First-principles data

HSE06 predicts that tetragonal PtRb$_{2}$I$_{4}$ (P4/mmm) has a calculated bandgap of 2.30 eV.